Computed values

crystal; space group; system; functional; mean separation of the defect's nitrogen atom from 4 neighbouring lanthanum atoms [Å]
hexagonal lanthanum sesquioxide; P-3m1; O monovacancy neighboring a N-for-O substitution, charge -1, at a 4-fold site of O and a 6-fold site of O, Cs symmetry; PBEsol at r2SCAN's lattice; 2.344